Calculated properties

Within DD-PBE0, interstitial H in amorphous InGaZnO4 (remark: a learned potential made the glass; leaves out levels buried in the valence band) is found to have a standard deviation over sites of the filled Kohn-Sham level of H (charge -1) of 0.23 eV.

interstitial hydrogen in amorphous indium gallium zinc oxide (In:Ga:Zn = 3:2:1) was studied in DFT-r2SCAN (remark: a learned potential made the glass; probably too shallow; leaves out levels buried in the valence band), where its standard deviation over sites of the filled Kohn-Sham level of H (charge -1) equals 0.18 eV.

Within HSE06 (relaxed in HSE06), a-In-Zn-O (In:Zn = 1:3) containing an H_i defect (remark: a learned potential made the glass; probably too shallow; leaves out levels buried in the valence band; some of its traps are shallow in r2SCAN, and may ionise in a larger cell) is found to have a standard deviation over sites of the filled Kohn-Sham level of H (charge -1) of 0.22 eV.

interstitial hydrogen in amorphous indium gallium zinc oxide (In:Ga:Zn = 1:1:4) was studied in HSE06 (relaxed in HSE06) (remark: a learned potential made the glass; probably too shallow; leaves out levels buried in the valence band), where its standard deviation over sites of the filled Kohn-Sham level of H (charge -1) equals 0.20 eV.